Simulation summary

Compound & Symmetry & Case & Theory & Calculated band gap E$_{g}$ [eV] & measured \\
\hline
Pb2SnBr6 & R-3m & at 2 GPa & RS-DDH & 3.1 & - \\
silica & C2 & -2.4% biaxial strain in the (010) plane, other dimensions held & GW (G₀W₀@HSE06) & 9.4 & unstrained SiO2 (phase not stated): band gap 9.0 eV (indirect) \\
Mg$_{4}$Te$_{3}$Se & Amm2 & - & RS-DDH & 3.2 & - \\
Mg3CdPd6Si2 & R3m & - & optB88-vdW & 0.0 & - \\